HSE06 on r²SCAN geometries run on amorphous InGaZnO4 generated with a cooling rate of 3 K/ps, In atom (neighbours O at 2.08, 2.11, 2.21, 2.22, 2.26 and 2.58 Å; nearest metal Ga at 3.06 Å; 4.84 Å from the defect) at an O vacancy (charge +1; the missing O was bonded to 1 In, 1 Ga and 1 Zn; nearest metals In at 1.8 Å, Ga at 2.2 Å, Zn at 2.2 Å, Zn at 2.8 Å and Ga at 3.0 Å) (remark: a learned potential made the glass; it may ionize in a larger cell; this form is never the stable one in HSE06) finished: net s spin on the atom (in its PAW sphere) = 0.003 electrons, net p spin on the atom (in its PAW sphere) = 0.000 electrons, net d spin on the atom (in its PAW sphere) = 0.000 electrons